According to PBE+D3, 2H-GaAs(10-10) (10.6 Å thick film) has an ionization energy of 4.93 eV. Experiment gives GaAs (F-43m) an ionisation energy of 5.5 eV (sum of gap and electron affinity).
According to SevenNet-0 (machine-learned potential), W2Cr5 [C2/m] has a bulk modulus of 220 GPa.